formula  system  method  remark  ¹⁷O NMR quadrupolar coupling parameter C_Q [MHz]
low-density non-crystalline InGaZnO4 (mass density 5.24 g/cm³)  O atom (bonded to 1 In and 2 Ga at 1.86 to 2.12 Å), defect-free, melt-quenched sample 8  HSE06 on r2SCAN geometries  such values missed their lab check; a learned potential made the glass  5.54